Compound  Symmetry  Method  Result
CsRbCaThSe4  P2/m  DFT (r2SCAN)  average electron effective mass 0.69 m₀
PdAg5  #10  DFT (PBEsol)  electronic DOS in a window of about ±0.4 eV centered on the Fermi energy 0.271 states/eV per atom
SrNi2Si2N  #69  DFT (LDA)  calculated bandgap energy 0.00 eV
B4PAsSb2  #160  DFT (r2SCAN)  V/N 15.4 Å³/atom